With r2SCAN, we obtain for MnZn2AgSe4 (space group I-42m) a shear modulus of 15.4 GPa, a Young's modulus of 42.4 GPa, a Poisson ratio of 0.38, a density of 5.30 g/cm³, a hydrostatic bulk modulus of 58.3 GPa and a universal anisotropy index of 1.2. With r²SCAN+rVV10, we obtain for WV2Se6 (space group C2/m) a net moment of 0.00 μB/atom. With r2SCAN, we obtain for GaRh6V5 (space group Immm) a states at the Fermi level per eV per atom of its element (V 3d) of 0.63, a states at the Fermi level per eV per atom of its element (Rh 4d) of 0.22, a states at the Fermi level per eV per atom of its element (Ga 4s) of 0.034 and a states at the Fermi level per eV per atom of its element (Ga 4p) of 0.12. Calculations on CaMgPd2In4 (space group Amm2) with r2SCAN yield a field gradient Vzz (Ca) of 2.74 ×10²¹ V/m², a field gradient's asymmetry (Ca) of 0.77, a quadrupole coupling size (Ca) of 2.70 MHz, a highest NQR line (Ca) of 0.543 MHz, a field gradient Vzz (Mg) of -1.43 ×10²¹ V/m² and a field gradient's asymmetry (Mg) of 0.98. Calculations on NaIn(AsO4)F (space group C2/c) with r2SCAN yield a computed least direct gap of 3.54 eV. Calculations on AlAu8Mg2 (space group Immm) with r2SCAN yield a computed band gap with spin-orbit coupling of 0.00 eV. With r2SCAN, we obtain for Rh5WTi6 (space group Cmmm) an elastic constant (C44) of 72.8 GPa, an elastic constant (C55) of 71.7 GPa and an elastic constant (C66) of 56.4 GPa. With r2SCAN, we obtain for AgPtF4 (space group I4/mcm) a largest spin moment within a sphere of 0.47 μB and a best other order less best altermagnet of -13 meV per magnetic atom. Calculations on NiMn2V3P6O24 (space group R3) with r²SCAN+U yield a site moments (Ni) of 1.72 μB. With r²SCAN+U, we obtain for WTl2F6 (space group P2_1/c) an electrons per atom (filled shells, Tl 6s) of 1.9, a band centre from the valence band top (filled shells, Tl 6s) of -3.58 eV, an electrons per atom (filled shells, Tl 6p) of 0.4, a band centre from the valence band top (filled shells, Tl 6p) of -5.03 eV, an electrons per atom (filled shells, W 5d) of 3.3 and a band centre from the valence band top (filled shells, W 5d) of -3.98 eV. With r2SCAN, we obtain for Sc5TiCu4 (space group P4/mmm) (remark: metallic, and in good metals electrons carry most of the heat) a bulk over shear modulus of 2.11, a longitudinal sound speed of 5.38 km/s, a transverse sound speed of 2.90 km/s, a mean sound speed of 3.24 km/s, a Debye temperature of 369 K and a minimum lattice thermal conductivity of 0.91 W/(m K). Calculations on GaNb5Sb2 (space group I4/mcm) with r2SCAN yield an electrons per atom (filled shells, Nb 4d) of 4.4, a band centre from the Fermi level (filled shells, Nb 4d) of -2.34 eV, an electrons per atom (filled shells, Ga 4s) of 1.0, a band centre from the Fermi level (filled shells, Ga 4s) of -7.41 eV, an electrons per atom (filled shells, Ga 4p) of 2.3 and a band centre from the Fermi level (filled shells, Ga 4p) of -3.31 eV.